Calculated properties

Calculations on ScTiW in Imma with PET-OMat-S (machine-learned potential) yield an isotropic shear modulus μ (Hill approximation) of 27.79 GPa, an isotropic Young's modulus in the Voigt–Reuss–Hill (VRH) scheme of 76.59 GPa, a ν_VRH of 0.378, a longitudinal acoustic velocity (polycrystalline average) of 4.220 km s⁻¹, a transverse acoustic velocity vT in polycrystalline form of 1.868 km s⁻¹ and a Debye characteristic temperature from elastic data of 234.3 K. Calculations on PdAu2In in P4/mmm with PET-OMAD-S (machine-learned potential) yield an isotropic shear modulus μ (Hill approximation) of 30.02 GPa, an isotropic Young's modulus in the Voigt–Reuss–Hill (VRH) scheme of 84.28 GPa, an elastic stiffness constant C11 of 176.5 GPa, an elastic stiffness constant C12 of 137.2 GPa, an elastic stiffness constant C13 of 128.9 GPa and an elastic stiffness constant C33 of 171.2 GPa. Calculations on Sr4As in Pm-3m with SevenNet-0 (machine-learned potential) yield an isotropic shear modulus μ (Hill approximation) of 8.68 GPa, an isotropic Young's modulus in the Voigt–Reuss–Hill (VRH) scheme of 23.18 GPa, an elastic stiffness constant C11 of 37.93 GPa, an elastic stiffness constant C12 of 16.12 GPa, an elastic stiffness constant C44 of 7.45 GPa and a ν_VRH of 0.335. Calculations on TaNb2Pd6Al3 in Cmmm with PET-OMAD-S (machine-learned potential) yield an isotropic shear modulus μ (Hill approximation) of 67.29 GPa, an isotropic Young's modulus in the Voigt–Reuss–Hill (VRH) scheme of 179.6 GPa, a highest Γ-point phonon frequency of the simulation cell of 337.9 cm-1, a ΔE_mix vs. P4/mmm NbPd2Al and P4/mmm TaPd2Al of -1.432 meV per atom, a ν_VRH of 0.335 and a longitudinal acoustic velocity (polycrystalline average) of 5.175 km s⁻¹. Calculations on TaNb2Mo5 in I4/mmm with PET-OMat-S (machine-learned potential) yield an isotropic shear modulus μ (Hill approximation) of 76.44 GPa, an isotropic Young's modulus in the Voigt–Reuss–Hill (VRH) scheme of 205.9 GPa, an elastic stiffness constant C11 of 370.8 GPa, an elastic stiffness constant C12 of 150.1 GPa, an elastic stiffness constant C13 of 151.5 GPa and an elastic stiffness constant C33 of 369.9 GPa. Calculations on Y2NiAuC in P4/mmm with MACE-MPA-0 (machine-learned potential) yield an isotropic shear modulus μ (Hill approximation) of 46.21 GPa, an isotropic Young's modulus in the Voigt–Reuss–Hill (VRH) scheme of 120.9 GPa, an elastic stiffness constant C11 of 163.0 GPa, an elastic stiffness constant C12 of 60.78 GPa, an elastic stiffness constant C13 of 62.26 GPa and an elastic stiffness constant C33 of 270.4 GPa. Calculations on BaAl2S4 in I422 with MACE-MPA-0+D3(BJ) (machine-learned potential) yield an isotropic shear modulus μ (Hill approximation) of 24.53 GPa, an isotropic Young's modulus in the Voigt–Reuss–Hill (VRH) scheme of 62.00 GPa, an elastic stiffness constant C11 of 69.61 GPa, an elastic stiffness constant C12 of 25.83 GPa, an elastic stiffness constant C13 of 26.39 GPa and an elastic stiffness constant C33 of 102.9 GPa. Calculations on Sr3TiAl2O9 in P-3m1 with MACE-MPA-0 (machine-learned potential) yield an isotropic shear modulus μ (Hill approximation) of 76.94 GPa, an isotropic Young's modulus in the Voigt–Reuss–Hill (VRH) scheme of 198.5 GPa, an elastic stiffness constant C11 of 260.0 GPa, an elastic stiffness constant C12 of 107.0 GPa, an elastic stiffness constant C13 of 106.9 GPa and an elastic stiffness constant C33 of 254.7 GPa. Calculations on Cs2Cu2SSe in Amm2 with MACE-MPA-0+D3(BJ) (machine-learned potential) yield an isotropic shear modulus μ (Hill approximation) of 7.25 GPa, an isotropic Young's modulus in the Voigt–Reuss–Hill (VRH) scheme of 19.30 GPa, a ν_VRH of 0.330, a longitudinal acoustic velocity (polycrystalline average) of 2.637 km s⁻¹, a transverse acoustic velocity vT in polycrystalline form of 1.327 km s⁻¹ and a Debye characteristic temperature from elastic data of 136.9 K. With PBEsol, we obtain for RaSnCl3F3 in P1 an isotropic shear modulus μ (Hill approximation) of 8.50 GPa, an isotropic Young's modulus in the Voigt–Reuss–Hill (VRH) scheme of 22.01 GPa, a highest Γ-point phonon frequency of the simulation cell of 491.4 cm-1, a ν_VRH of 0.295, a longitudinal acoustic velocity (polycrystalline average) of 2.590 km s⁻¹ and a transverse acoustic velocity vT in polycrystalline form of 1.397 km s⁻¹. With PBEsol, we obtain for Y4Lu2WO12 in P-1 an isotropic shear modulus μ (Hill approximation) of 71.56 GPa, an isotropic Young's modulus in the Voigt–Reuss–Hill (VRH) scheme of 186.0 GPa, a highest Γ-point phonon frequency of the simulation cell of 785.7 cm-1, a ΔE_mix vs. R-3 Y6WO12 and R-3 Lu6WO12 of 0.121 meV per atom, a ν_VRH of 0.300 and a longitudinal acoustic velocity (polycrystalline average) of 5.883 km s⁻¹. With PET-MAD-S 1.6 (machine-learned potential), we obtain for BaPdIn in P-6m2 an isotropic shear modulus μ (Hill approximation) of 9.68 GPa, an isotropic Young's modulus in the Voigt–Reuss–Hill (VRH) scheme of 27.15 GPa, an elastic stiffness constant C11 of 73.98 GPa, an elastic stiffness constant C12 of 66.97 GPa, an elastic stiffness constant C13 of 30.38 GPa and an elastic stiffness constant C33 of 48.07 GPa. Calculations on Mo6SiAs in Pm-3 with PET-MAD-S 1.6 (machine-learned potential) yield an isotropic shear modulus μ (Hill approximation) of 127.0 GPa, an isotropic Young's modulus in the Voigt–Reuss–Hill (VRH) scheme of 319.0 GPa, an elastic stiffness constant C11 of 453.2 GPa, an elastic stiffness constant C12 of 99.89 GPa, an elastic stiffness constant C44 of 101.6 GPa and a ν_VRH of 0.256. Calculations on K2MgZnAu2Se4 in C222 with PET-OMat-S+D3(BJ) (machine-learned potential) yield an isotropic shear modulus μ (Hill approximation) of 6.63 GPa, an isotropic Young's modulus in the Voigt–Reuss–Hill (VRH) scheme of 18.28 GPa, a highest Γ-point phonon frequency of the simulation cell of 298.2 cm-1, a ν_VRH of 0.379, a longitudinal acoustic velocity (polycrystalline average) of 2.459 km s⁻¹ and a transverse acoustic velocity vT in polycrystalline form of 1.084 km s⁻¹. With PET-OMAD-S (machine-learned potential), we obtain for HgAl2Se2 in R-3m (remark: doubtful: it relaxed to a cell whose proportions differ from the given one's by over 8%) an isotropic shear modulus μ (Hill approximation) of 10.84 GPa, an isotropic Young's modulus in the Voigt–Reuss–Hill (VRH) scheme of 27.72 GPa, an elastic stiffness constant C11 of 59.96 GPa, an elastic stiffness constant C12 of 18.55 GPa, an elastic stiffness constant C13 of 6.69 GPa and an elastic stiffness constant C33 of 25.36 GPa. With PET-OMat-S+D3(BJ) (machine-learned potential), we obtain for BaMg2As2O8 in R-3 an isotropic shear modulus μ (Hill approximation) of 45.10 GPa, an isotropic Young's modulus in the Voigt–Reuss–Hill (VRH) scheme of 110.8 GPa, an elastic stiffness constant C11 of 185.3 GPa, an elastic stiffness constant C12 of 62.53 GPa, an elastic stiffness constant C13 of 39.83 GPa and an elastic stiffness constant C33 of 60.29 GPa. With PET-OMAD-S (machine-learned potential), we obtain for CaZrPt2Al in I-4m2 an isotropic shear modulus μ (Hill approximation) of 23.42 GPa, an isotropic Young's modulus in the Voigt–Reuss–Hill (VRH) scheme of 65.57 GPa, an elastic stiffness constant C11 of 117.8 GPa, an elastic stiffness constant C12 of 102.7 GPa, an elastic stiffness constant C13 of 93.13 GPa and an elastic stiffness constant C33 of 184.5 GPa. Calculations on SnZrI5Cl in P1 with PET-OMAD-S (machine-learned potential) yield an isotropic shear modulus μ (Hill approximation) of 8.57 GPa, an isotropic Young's modulus in the Voigt–Reuss–Hill (VRH) scheme of 21.19 GPa, a highest Γ-point phonon frequency of the simulation cell of 314.4 cm-1, a ΔE_mix vs. R-3 SnZrCl6 and R-3 SnZrI6 of 2.115 meV per atom, a ν_VRH of 0.237 and a longitudinal acoustic velocity (polycrystalline average) of 2.254 km s⁻¹. With PET-MAD-S 1.6 (machine-learned potential), we obtain for La4Sc in I4/m (remark: doubtful: it relaxed to a cell whose proportions differ from the given one's by over 8%) an isotropic shear modulus μ (Hill approximation) of 10.42 GPa, an isotropic Young's modulus in the Voigt–Reuss–Hill (VRH) scheme of 28.40 GPa, an elastic stiffness constant C11 of 45.16 GPa, an elastic stiffness constant C12 of 31.87 GPa, an elastic stiffness constant C13 of 28.28 GPa and an elastic stiffness constant C33 of 42.90 GPa. With LDA, we obtain for CdHe2TiF6 in Fm-3m an isotropic shear modulus μ (Hill approximation) of 26.16 GPa, an isotropic Young's modulus in the Voigt–Reuss–Hill (VRH) scheme of 71.50 GPa, an elastic stiffness constant C11 of 201.3 GPa, an elastic stiffness constant C12 of 33.39 GPa and an elastic stiffness constant C44 of 8.68 GPa. Calculations on Cs2CdO2 in I4/mmm with PET-OMat-S (machine-learned potential) yield an isotropic shear modulus μ (Hill approximation) of 8.38 GPa, an isotropic Young's modulus in the Voigt–Reuss–Hill (VRH) scheme of 22.00 GPa, an elastic stiffness constant C11 of 24.55 GPa, an elastic stiffness constant C12 of 10.74 GPa, an elastic stiffness constant C13 of 18.05 GPa and an elastic stiffness constant C33 of 50.70 GPa. Calculations on GaAlPSb in P-4m2 with PET-OMAD-S (machine-learned potential) yield an isotropic shear modulus μ (Hill approximation) of 33.76 GPa, an isotropic Young's modulus in the Voigt–Reuss–Hill (VRH) scheme of 85.97 GPa, an elastic stiffness constant C11 of 116.1 GPa, an elastic stiffness constant C12 of 26.33 GPa, an elastic stiffness constant C13 of 47.43 GPa and an elastic stiffness constant C33 of 94.12 GPa. Calculations on Pd2GeSi in Pmc2_1 with MACE-MPA-0 (machine-learned potential) yield an isotropic shear modulus μ (Hill approximation) of 49.76 GPa, an isotropic Young's modulus in the Voigt–Reuss–Hill (VRH) scheme of 131.6 GPa, a ν_VRH of 0.322, a longitudinal acoustic velocity (polycrystalline average) of 4.757 km s⁻¹, a transverse acoustic velocity vT in polycrystalline form of 2.436 km s⁻¹ and a Debye characteristic temperature from elastic data of 325.7 K. With PET-OMat-S (machine-learned potential), we obtain for NbSi3CGe3 in R3m an isotropic shear modulus μ (Hill approximation) of 31.39 GPa, an isotropic Young's modulus in the Voigt–Reuss–Hill (VRH) scheme of 84.34 GPa, an elastic stiffness constant C11 of 155.2 GPa, an elastic stiffness constant C12 of 63.89 GPa, an elastic stiffness constant C13 of 61.29 GPa and an elastic stiffness constant C33 of 128.6 GPa. With PET-MAD-S 1.6 (machine-learned potential), we obtain for BeZn3Hg2S5Se in Cm an isotropic shear modulus μ (Hill approximation) of 26.40 GPa, an isotropic Young's modulus in the Voigt–Reuss–Hill (VRH) scheme of 69.89 GPa, a ν_VRH of 0.323, a longitudinal acoustic velocity (polycrystalline average) of 4.270 km s⁻¹, a transverse acoustic velocity vT in polycrystalline form of 2.182 km s⁻¹ and a Debye characteristic temperature from elastic data of 263.4 K. Calculations on chalcopyrite CdGeP2 in I-42d with PET-OMAD-S (machine-learned potential) yield an isotropic shear modulus μ (Hill approximation) of 33.28 GPa, an isotropic Young's modulus in the Voigt–Reuss–Hill (VRH) scheme of 86.46 GPa, an elastic stiffness constant C11 of 105.4 GPa, an elastic stiffness constant C12 of 58.04 GPa, an elastic stiffness constant C13 of 56.42 GPa and an elastic stiffness constant C33 of 94.34 GPa. With PBEsol, we obtain for Na2LiTaSSe3 in Cm an isotropic shear modulus μ (Hill approximation) of 3.70 GPa, an isotropic Young's modulus in the Voigt–Reuss–Hill (VRH) scheme of 9.70 GPa, a highest Γ-point phonon frequency of the simulation cell of 431.4 cm-1, a ΔE_mix vs. R3m Li3TaSSe3 and R3m Na3TaSSe3 of -4.021 meV per atom, a ν_VRH of 0.312 and a longitudinal acoustic velocity (polycrystalline average) of 2.226 km s⁻¹. With r2SCAN, we obtain for YPdGa6 in P4/mmm an isotropic shear modulus μ (Hill approximation) of 12.96 GPa, an isotropic Young's modulus in the Voigt–Reuss–Hill (VRH) scheme of 37.09 GPa, an elastic stiffness constant C11 of 97.97 GPa, an elastic stiffness constant C12 of 76.45 GPa, an elastic stiffness constant C13 of 87.56 GPa and an elastic stiffness constant C33 of 118.9 GPa. With MACE-MPA-0 (machine-learned potential), we obtain for Zr2RuCo3 in R-3m an isotropic shear modulus μ (Hill approximation) of 49.31 GPa, an isotropic Young's modulus in the Voigt–Reuss–Hill (VRH) scheme of 135.0 GPa, an elastic stiffness constant C11 of 239.7 GPa, an elastic stiffness constant C12 of 140.5 GPa, an elastic stiffness constant C13 of 136.8 GPa and an elastic stiffness constant C33 of 240.4 GPa. Calculations on CuAlSnTe4 in I-4 with AM05 yield an isotropic shear modulus μ (Hill approximation) of 18.72 GPa, an isotropic Young's modulus in the Voigt–Reuss–Hill (VRH) scheme of 47.51 GPa, an elastic stiffness constant C11 of 50.80 GPa, an elastic stiffness constant C12 of 27.83 GPa, an elastic stiffness constant C13 of 25.32 GPa and an elastic stiffness constant C33 of 50.34 GPa. Calculations on Fr2CuAgO4 in Amm2 with PBEsol yield an isotropic shear modulus μ (Hill approximation) of 10.81 GPa, an isotropic Young's modulus in the Voigt–Reuss–Hill (VRH) scheme of 29.04 GPa, a highest Γ-point phonon frequency of the simulation cell of 621.5 cm-1, a ΔE_mix vs. Cmcm FrCuO2 and Cmcm FrAgO2 of 7.276 meV per atom, a ν_VRH of 0.344 and a longitudinal acoustic velocity (polycrystalline average) of 2.752 km s⁻¹. Calculations on Pt3S4TeSe in Cm with rVV10 yield an isotropic shear modulus μ (Hill approximation) of 28.27 GPa, an isotropic Young's modulus in the Voigt–Reuss–Hill (VRH) scheme of 70.64 GPa, a highest Γ-point phonon frequency of the simulation cell of 305.6 cm-1, a ΔE_mix vs. C2/m Pt3S4Te2 and C2/m Pt3S4Se2 of 2.419 meV per atom, a ν_VRH of 0.249 and a longitudinal acoustic velocity (polycrystalline average) of 3.251 km s⁻¹.